Computed values

When a two-dimensional crystal of rhombohedral SbI3 (space group R-3) (2-layer slab) is calculated with GLLB-SC, the calculated electronic band gap is 3.33 eV. In experiments on bulk SbI3 (R-3), the band gap is 2.3 eV. When the (110) face of cubic GaN (9.5 Å thin film) is calculated with LDA (remark: doubtful: it includes the strain energy of another functional's geometry), the surface formation energy is 2.19 J m-2. We ran revPBE on ScAlN2 (space group P3m1) (remark: doubtful: it includes the strain energy of another functional's geometry) and found that its ΔEf is -1.30 eV atom⁻¹. When trigonal SrCoO2 (space group P3121) is calculated with LDA, the mean atomic volume is 13.7 Å^3/atom. We ran SevenNet-0 (machine-learned potential) on PdNiGe2 (space group Pmn21) and found that its K0 is 118 GPa. We ran r2SCAN+D3(BJ) on neutral Li_i in rhombohedral Y2O3 (space group R-3c) (30-atom simulation cell) and found that its net spin magnetic moment per cell is 1 μB and its largest local spin magnetic moment μ_spin is 0.078 μB. When C15 Au2Bi is calculated with GGA-PBEsol (remark: doubtful), the electronic density of states near the Fermi level (within about 0.4 eV) is 0.220 states/eV per atom. When rhombohedral Pb3CdS4 (space group R-3m) is calculated with GGA-PBE, the ΔEf is -0.52 eV atom⁻¹.